1. InAl2N3 (indium aluminum nitride), slab model of the (11-20) surface, about 10 Å thick (on the ordered crystal's own axes): DFT (PBE) ionization energy 5.21 eV
2. vacancy-ordered double perovskite cesium platinum iodide(111) surface, 6.5 Å film: HSE06@PBE ionization energy 6.08 eV
3. Li2SnF6 (P-31m), (10-10) surface, 8.7 Å film: r²SCAN+D3(BJ) ionization energy 9.34 eV
4. Bi2OS2 (P4/nmm), sheet, 2 layers: DFT-LDA ionization energy 5.25 eV
5. aluminum arsenide (AlAs), (110) slab, 10.1 Å film: DFT (PBEsol) ionization energy 5.35 eV; vs measured: AlAs (F-43m): ionisation energy = 6 eV
6. monoclinic Ga6TeSe3S2 (No. 8), two-dimensional crystal, 3 layers: HSE06@PBE (remark: doubtful) ionization energy 6.08 eV
7. tetragonal Sc2S2Se(100) surface (No. 119), 3.8 Å film: r²SCAN+D3(BJ) ionization energy 6.08 eV
8. monoclinic ordered In0.5Ga0.25Al0.25As(010) surface (No. 8), 6.2 Å film: DFT (PBE) ionization energy 4.93 eV
9. monoclinic silicon (Si) (No. 12), (001) slab, 11.1 Å film, hydrogen-capped: DFT (PBE) ionization energy 5.00 eV
10. Cs2RbI3 (I4/mmm), (110) surface, 15.1 Å film: PBE+D3 ionization energy 5.24 eV
11. orthorhombic Ga2AlP2As(010) surface (No. 44), 3.9 Å film: DFT (PBEsol) ionization energy 5.49 eV
12. ZnWO4 (P2/c), (001) surface, 12.3 Å film: MS2 ionization energy 7.85 eV
13. orthorhombic gold(I) sulfate (Au2SO4) (No. 70), two-dimensional crystal, 1 layer: r²SCAN+D3(BJ) ionization energy 5.98 eV
14. rhombohedral ordered Cd0.5Zn0.5Se(11-20) surface (No. 160), 8.3 Å film: DFT (PBE) ionization energy 5.70 eV
15. rhombohedral ordered In0.4Ga0.2Al0.4As(11-20) surface (No. 160), 8.3 Å film: DFT (PBEsol) ionization energy 5.14 eV
16. chalcopyrite copper gallium diselenide(110) surface, 12.0 Å film: HSEsol ionization energy 5.95 eV